DFT results

## Cr2MoGe6 (0 0 1) in C222, no. 21, 13.4 Å slab
LDA results
remark: doubtful
surface energy: 1.53 J m-2

## GaAlP2 (11-20) in P3m1, no. 156, 9.7 Å slab
PBE results
surface energy: 0.73 J m-2

## V2CB (1 1 0) in P4/mmm, no. 123, 4.2 Å slab
CHGNet 0.3.0 (machine-learned potential) results
surface energy: 1.56 J m-2

## RhLaGe3 (1 0 0) in I4mm, no. 107, 4.5 Å slab
r2SCAN results
remark: doubtful: it includes the strain energy of another functional's geometry
surface energy: 1.09 J m-2